DFT results

W14TaMo (I-42m); PET-OMAD-S (machine-learned potential); bulk modulus 294 GPa
Bi2Sb2SeTe5 (Pm, monoclinic); PET-OMat-S+D3(BJ) (machine-learned potential); bulk modulus 37 GPa
PdPtGeSi (Pmn21, orthorhombic); PET-OMat-S (machine-learned potential); bulk modulus 144 GPa
HfSnS4 (Imma, orthorhombic); MACE-MPA-0 (machine-learned potential); bulk modulus 42 GPa
AlIn2GaO6 (R3, rhombohedral); GGA-PBE; bulk modulus 162 GPa
Mg4ZnO5 (Immm, orthorhombic); GGA-PBE; bulk modulus 155 GPa
In2GaAl2Sb5 (Imm2); MACE-MPA-0 (machine-learned potential); bulk modulus 46 GPa
Mo3Al3SiGe2 (C2, monoclinic); PET-OMat-S (machine-learned potential); bulk modulus 162 GPa
Al3GaSb4 (P-43m, cubic); PET-OMat-S (machine-learned potential); bulk modulus 49 GPa
HfMn3Fe3Si5Ge (P1, triclinic); PET-OMat-S (machine-learned potential) (remark: not the ground state); bulk modulus 161 GPa
Ca2Be4AsP3 (Cm); GGA-PBE; bulk modulus 79 GPa
ScNbB2 (Pmn21, orthorhombic); MACE-MPA-0 (machine-learned potential); bulk modulus 190 GPa